Simulation summary

Q: What does OrbMol (a learned potential, on PBE0 structures) give for the insertion of SiHCl into H3Si-SH?
A: The barrier to insertion is 3.31 kJ mol⁻¹ and the product energy relative to separated reactants is -184.32 kJ mol⁻¹.

Q: What does CCSD(T) at the basis limit give for the pathway for Si(OH)(SiH3) insertion into the H3Si-SiH3 bond?
A: The barrier to insertion is 23.74 kJ mol⁻¹, the product energy relative to separated reactants is -178.68 kJ mol⁻¹ and the singlet–triplet separation of the inserting reagent is 119.64 kJ mol⁻¹.